Simulation summary

PdAg4 (Immm) / PBEsol / E_f -0.03 eV/atom
Ta₄ReWMn₂ (Pmm2) / r2SCAN / E_f -0.18 eV/atom
Cs₂NiRhS₄ (P2/m), 3/3 SL / r²SCAN+rVV10 (remark: doubtful: it includes the strain energy of another functional's geometry) / E_f -0.84 eV/atom
ScAlTe₃ (Pmm2), 2/2 SL / PBEsol / E_f -0.58 eV/atom
Ti₃Ag₃Pt₂ (R3̄m), 1/1 SL / PBEsol / E_f -0.22 eV/atom
Mg₄PdPtCu₆ (R3̄m), 1/1 SL / vdW-DF2 (remark: doubtful: it includes the strain energy of another functional's geometry) / E_f -0.31 eV/atom
Mg2ScN (R-3m) / r2SCAN / E_f -0.38 eV/atom
Sc2NiRuGa2 (Pmma), 2 + 2 superlattice / HSE06 / E_f -0.65 eV/atom
LaPtGaN (P4/nmm) / PBEsol / E_f -1.06 eV/atom
Nb2SeS (Pmm2), 4 + 4 superlattice / PBEsol / E_f -0.86 eV/atom
Ni₄In₃Sn₃ (P2/c), 2/2 SL / PBEsol / E_f -0.17 eV/atom
Mo₂RhNi (Pmmn) / SevenNet-0 (machine-learned potential) / E_f -0.19 eV/atom
CsKCeI5Br (Cm), 1 + 1 superlattice / MACE-MPA-0+D3(BJ) (machine-learned potential) / E_f -1.71 eV/atom
Ba₂Ca₂SeSTe₂ (P1̄), 2/2 SL / r2SCAN / E_f -2.15 eV/atom
Y₆ZnCdN₂ (P4/mmm), 1/1 SL / HSE06 (remark: doubtful: it includes the strain energy of another functional's geometry) / E_f -0.79 eV/atom
CsAuSe (Cmcm) / PBEsol / E_f -0.71 eV/atom
Ni₂ZnHgGa₂ (Pmmm), 1/1 SL / PET-OMat-S (machine-learned potential) / E_f -0.15 eV/atom
YSiGe (P6/mmm), 3/3 SL / PET-OMAD-S (machine-learned potential) / E_f -0.58 eV/atom
MgIrRuCoC (Pmm2), 2 + 2 superlattice / HSE06 (remark: doubtful: it includes the strain energy of another functional's geometry) / E_f 0.01 eV/atom
W₂RuAg (P4/mmm) / PBEsol / E_f 0.40 eV/atom
Rb₂MnBr₄ (I4/mmm) / r2SCAN (remark: not the ground state) / E_f -1.79 eV/atom
MgZn₃Hg₂TeSSe₄ (Cm), 1/1 SL / r2SCAN / E_f -0.67 eV/atom
LaYC₄ (P4/nmm), 2/2 SL / PBEsol / E_f -0.16 eV/atom
ReWTe₄ (P3̄m1), 2/2 SL / HSE06 (remark: doubtful: it includes the strain energy of another functional's geometry) / E_f 0.00 eV/atom
AgCu (R3̄m) / rSCAN (remark: doubtful: it includes the strain energy of another functional's geometry) / E_f 0.14 eV/atom
Hf₂Zn (I4/mmm) / SCAN (remark: doubtful: it includes the strain energy of another functional's geometry) / E_f -0.22 eV/atom
MgHf2C (R-3m) / PET-MAD-S 1.6 (machine-learned potential) / E_f -0.58 eV/atom
CsKTlGaPb₂ (Pmm2), 1/1 SL / PBEsol / E_f -0.12 eV/atom
MgZnC (P3m1), 3/3 SL / SevenNet-l3i5 (machine-learned potential) / E_f 0.32 eV/atom
SnPbBiSbO4Cl2 (Cm), 2 + 2 superlattice / MACE-MPA-0 (machine-learned potential) / E_f -1.43 eV/atom
Ag₂SiTeSe₂ (Cmc2₁) / SevenNet-0+D3(BJ) (machine-learned potential) (remark: doubtful: it relaxed to a cell whose proportions differ from the given one's by over 8%) / E_f -0.16 eV/atom
Ba₂AlGaSn₂H₂ (P3m1), 2/2 SL / AM05 (remark: doubtful: it includes the strain energy of another functional's geometry) / E_f -0.57 eV/atom